| formula | symmetry | system | method | remark | result |
|---|---|---|---|---|---|
| monoclinic Lu1 O7 Si2 Y1 | C2, No. 5 | +1.6% uniaxial strain along [001], other dimensions held | TPSS | - | orientationally averaged effective hole mass (harmonic average) 2.652 m₀; strain energy -1.173 meV atom⁻¹; uniaxial stress (+ tensile, − compressive) 3.204 GPa |
| tetragonal O6 Pb2 Sn1 Ti1 | P4/mmm, No. 123 | - | DFT (PBEsol) | - | orientationally averaged effective hole mass (harmonic average) 0.493 m₀; Hill shear modulus 90.39 GPa; E<sub>Hill</sub> 231.5 GPa; elastic stiffness coefficient c<sub>11</sub> 299.9 GPa; elastic stiffness coefficient c<sub>12</sub> 119.9 GPa |
| rhombohedral Ga1 In1 O6 Sc2 | R3, No. 146 | +1.5% shear strain between [0001] and [11-20] | DFT (PBEsol) | doubtful | orientationally averaged effective hole mass (harmonic average) 1.946 m₀ |
| hexagonal Cs1 I3 Mg1 | P6<sub>3</sub>/mmc, No. 194 | on the lattice of CsMnI3 | DFT-LDA | - | orientationally averaged effective hole mass (harmonic average) 0.933 m₀ |
| orthorhombic C1 Cs1 N1 O1 | Pnma, No. 62 | - | PBE+D3(BJ) | - | orientationally averaged effective hole mass (harmonic average) 3.220 m₀ |
| CSi3O8 | P3m1 | - | BLYP | doubtful | orientationally averaged effective hole mass (harmonic average) 1.387 m₀ |
| monoclinic Cu1 Ga1 O4 Si1 | Cc, No. 9 | +1% biaxial strain in the (001) plane, other dimensions held | DFT (r2SCAN) | doubtful | orientationally averaged effective hole mass (harmonic average) 4.481 m₀ |
| rutile GeO2 | P42/mnm | - | DFT (PBEsol) | - | orientationally averaged effective hole mass (harmonic average) 1.309 m₀ |